1. VNbF6 (space group I4/mmm): r2SCAN+U+rVV10 ΔEf -3.14 eV/atom
2. Sn2ThO6 (space group C2/m): r2SCANh ΔEf -2.57 eV/atom
3. LiInTiO4 (space group Imma): r2SCAN ΔEf -2.51 eV/atom
4. Ba2Ge (space group Pnma): HSE06 ΔEf -0.57 eV/atom
5. LiSi2N3 (space group Pna21): HSE06 ΔEf -1.18 eV/atom
6. Hf3Ti (space group R3m): r2SCAN ΔEf 0.09 eV/atom
7. RuTiMn2O6 (space group R3): r2SCAN ΔEf -2.15 eV/atom
8. VMn2PN4 (space group P21): r2SCAN ΔEf -0.71 eV/atom